{"formula": "α-cristobalite SiO₂(101) surface with 4.9 NH₂ groups per nm²", "case": "reaction N-H* + RuO4 → N-RuO3(OH)*, A = 1.63 nm² per cell", "xc": "HSE06-D3(BJ)//r2SCAN+rVV10", "remark": "r2SCAN+rVV10 missed its lab check on barriers; its electronic state is in doubt; the slab has a lower form; the surface is metastable, as it has a lower form", "activation barrier (from the adsorbed state) [eV]": 1.47, "transition-state energy (relative to the separated reactants) [eV]": 1.01}